WC gives HfTaNbC₃ (P3m1) a density of states within about 0.4 eV of the Fermi level of 0.282 states/eV per atom.
PBE+D3(BJ) predicts that HfZrBr₃Cl₃ (P31m) (1:1 superlattice) (remark: doubtful) has a density of states within about 0.4 eV of the Fermi level of 0.308 states/eV per atom.
rVV10 gives ZrWSSe₃ (P3̄m1) (2:2 superlattice) a density of states within about 0.4 eV of the Fermi level of 0.258 states/eV per atom.
PBEsol predicts that Li4ZnFeO4 (P-3m1) (2 + 2 superlattice) has a density of states within about 0.4 eV of the Fermi level of 0.176 states/eV per atom, a spin polarisation near the Fermi level of -99.99 % and a largest spin moment on one atom of 3.533 μB.
rSCAN predicts that EuSrAg₂As₂ (P3̄m1) has a density of states within about 0.4 eV of the Fermi level of 0.477 states/eV per atom, a spin polarisation near the Fermi level of 79.01 % and a largest spin moment on one atom of 6.526 μB.
r2SCAN predicts that Ta₂Nb₄C₃N₃ (Pc) (2:2 superlattice) has a density of states within about 0.4 eV of the Fermi level of 0.510 states/eV per atom.
MS2 gives hcp Pd (P6₃/mmc) a density of states within about 0.4 eV of the Fermi level of 1.726 states/eV per atom.
LDA predicts that CoCuAs₂P₂ (P1̄) (2:2 superlattice) has a density of states within about 0.4 eV of the Fermi level of 0.295 states/eV per atom.
PBEsol gives KLaBi (Imm2) a density of states within about 0.4 eV of the Fermi level of 0.675 states/eV per atom.
rSCAN gives CuRh (P3̄m1) (3:3 superlattice) a density of states within about 0.4 eV of the Fermi level of 0.855 states/eV per atom.
PBE predicts that CoNiSSe (P3m1) (3:3 superlattice) has a density of states within about 0.4 eV of the Fermi level of 0.863 states/eV per atom, a spin polarisation near the Fermi level of -3.19 % and a largest spin moment on one atom of 0.507 μB.
BLYP predicts that InGaNAs (Pmm2) has a density of states within about 0.4 eV of the Fermi level of 0.196 states/eV per atom.